Computed values

We ran r2SCAN+U on CrF2 in Pnma and found that its enthalpy of formation is -2.62 eV atom⁻¹. In the lab, CrF2 (P21/c) shows a formation enthalpy of -757 kJ/mol (298 K). We ran HSE on ThBiLa<sub>3</sub>O<sub>4</sub>Te in P4mm, No. 99 and found that its cell volume per atom is 22.2 Å³/atom.